| Crystal | Space group | System | Functional | Remark | Result |
|---|---|---|---|---|---|
| SrScAgTe<sub>2</sub>Se | Cmc2<sub>1</sub>, #36 | - | HSE06 | - | median energy of the optical transitions 4.646 eV |
| Sc<sub>4</sub>PdGa<sub>3</sub> | Pmm2, #25 | Ta atom occupying a Sc lattice site (next to 7 Ga), site fraction 1/16 | HSE06 | - | substitution energy 1.41 eV |
| Sr<sub>2</sub>GeS<sub>4</sub> | P2<sub>1</sub>/m, #11 | Ca atom occupying a Sr lattice site (site 2 of 2), site fraction 1/8 | WC | - | theoretical widest gap near the Fermi level 2.141 eV; theoretical gap between filled and empty levels 2.141 eV |
| Zr6IrSn2 | P-62m | Ga substituting for Sn, 1 in 6 | HSE06 | - | substitution energy 0.29 eV |
| ScPtAgIn | F-43m, #216 | (110) facet, 4.7 Å thin film | r2SCAN+SOC | - | work function 4.19 eV |
| NiTi | Pnma | (100) surface, 10.2 Å film | OFR2 | doubtful: it includes the strain energy of another functional's geometry | surface energy 2.33 J/m2 |
| MoSi<sub>2</sub>O<sub>6</sub> | C2/c, #15 | (001) facet, 4.9 Å thin film | r2SCAN | - | electron affinity 4.45 eV |
| PuGa<sub>6</sub> | P4/nbm, #125 | Ti atom occupying a Pu lattice site, site fraction 1/4 | GAM | not the ground state | density of states within about 0.4 eV of the Fermi level 0.941 states/eV per atom; spin polarisation near the Fermi level 66.70 %; net spin moment of the cell 17.13 μB; largest spin moment on one atom 5.387 μB |
| Cu<sub>2</sub>ZnCl<sub>4</sub> | I-42m, #121 | - | PBEsol | - | lowest optical phonon at the zone centre (negative if imaginary) 57.63 cm⁻¹; mean electronic relative permittivity 4.088; long-wavelength refractive index (mean over directions) 2.022 |
| TaMo<sub>4</sub>S<sub>6</sub>Se<sub>4</sub> | Cm, #8 | - | r2SCAN+D3(BJ) | - | lattice constant a 12.53 Å; lattice constant b 3.266 Å; lattice constant c 14.71 Å |
| RhSn<sub>4</sub> | I4<sub>1</sub>/acd, #142 | (110) facet, 8.9 Å thin film | PBEsol | - | surface energy 0.81 J/m2 |
| Sr<sub>2</sub>OTe | P4/nmm, #129 | P atom occupying a Te lattice site, site fraction 1/8 | HISS | doubtful: differences from other cells or methods may come from unequal k-meshes, smearings or other settings | largest spin moment on one atom 0.704 μB |